With PBEsol+D3(BJ), we obtain for magnesium indium selenide in P-42m, #111 an atomic volume of 27 Å3/atom.